Simulation summary

formula, space group, functional, shear modulus μ [GPa], Young's modulus (Y) [GPa]
V6SiB, Pmc2_1, r²SCAN, 105, 269
SmCu3Fe4O12, Im-3, r²SCAN+U, 104, 268
BaPd5Bi3, Cmcm, r²SCAN, 12, 34
CsV3Se3, P2_1/m, r²SCAN+D4, 14, 36
LiCrS2, P6_3mc, r²SCAN, 44, 108
NaCaNi2Ti8N12, C2/m, r²SCAN, 87, 229
Hf2Mo2C3, C2/m, r²SCAN, 131, 328
Fe3ReO8, C2, r²SCAN, 46, 118